Simulation summary

Compound & Space group & Theory & Result \\
\hline
Sm(SeO3)Cl & Pnma & r2SCAN & Fröhlich α (holes) 8.20; average longitudinal optical (LO) phonon energy 42 meV \\
TbTaO4 & C2/c & r2SCAN & Fröhlich α (holes) 3.97; h⁺ polaron binding energy 282 meV; average longitudinal optical (LO) phonon energy 67 meV \\
AgPb2Br5 & C2/c & r²SCAN+rVV10 and r²SCAN & Fröhlich α (holes) 5.11; h⁺ polaron binding energy 86 meV; average longitudinal optical (LO) phonon energy 16 meV \\
CaTiGe2O7 & C2 & r2SCAN & Fröhlich α (holes) 6.71; average longitudinal optical (LO) phonon energy 53 meV \\